First-principles data

| Compound | Space group | Functional | Remark | top zone-centre optical mode [cm-1] |
|---|---|---|---|---|
| CuSnO2 | #99 | LDA | doubtful: it relaxed to a cell whose proportions differ from the given one's by over 8%; without LO-TO splitting | 550 |
| ordered Sn1.5Ge1.5As4 | #166 | MACE-MPA-0 (machine-learned potential) | without LO-TO splitting | 190 |
| In3Sn | I4/mmm | PBEsol | without LO-TO splitting | 112 |
| BAlSb2 | #160 | PBEsol | without LO-TO splitting | 549 |